Calculated properties

layered LiRhO₂
functional: GGA-PBE
computed smallest direct gap: 1.301 eV